Within SevenNet-0 (machine-learned potential), the platinum zinc oxide Pt₃ZnO₆ [Cmmm, #65] is found to have a formation energy of -0.71 eV per atom.
Within LDA, kesterite-type copper zinc germanium selenide is found to have a formation energy of -0.34 eV per atom.
Within PBE, Zn₂SnGeO₆ [R3, #146] is found to have a formation energy of -1.52 eV per atom.
ScNi₆C₂Te₂ [Pm, #6] was studied in LDA, where its formation energy equals -0.01 eV per atom.